Computed values

Compound; Case; Method; Remark; Result
dried amorphous SiO2, with strained, exposed Si and 1.4 free OH per nm²; C atom (bonded to 3 H and C) of intact adsorbed BuOH, coverage 0.69 per nm²; r2SCAN ΔSCF on r2SCAN+rVV10 geometries; "its lab check passed, but had no case like this; one small patch, and a learned potential made the glass; the surface is metastable, as it has a lower form"; core-level C 1s binding energy (from the vacuum level of the adsorbate-free surface, calibrated to one measured line) 290.55 eV
clean Mo(110); "C atom (bonded to H and 2 C, and to Mo of the surface; one of 4 alike) of intact adsorbed MgCp2, coverage = 0.89/nm2"; RPBE ΔSCF on r2SCAN+rVV10 geometries; "its lab check passed, but had no case like this; partly dissociated, with a bond stretched by over 18%"; core-level C 1s binding energy (from the Fermi level, calibrated to one measured line) 283.82 eV
bare Ru(0001); "C atom (bonded to H, 2 C and Ru, and to Ru of the surface; one of 2 alike) of intact adsorbed RuCp2, coverage 0.99 per nm²"; PBEsol ΔSCF on r2SCAN+rVV10 geometries; "its lab check passed, but had no case like this; partly dissociated, with a bond stretched by over 18%; at best metastable, as a reacted form is lower"; core-level C 1s binding energy (from the Fermi level, calibrated to one measured line) 284.71 eV
clean (0001) face of Al₂O₃ in the alpha phase; "C atom (in C2F3O2; bonded to 3 F and C) of reacted CF3COOH (split into C2F3O2 (on Al) and H (on O)), coverage = 0.73/nm2"; PBEsol ΔSCF on r2SCAN+rVV10 geometries; "its lab check passed, but had no case like this; other products may be lower; less sure, as electrons probably drifted into a level that the hole pulls down"; core-level C 1s binding energy (from the vacuum level of the adsorbate-free surface, calibrated to one measured line) 297.76 eV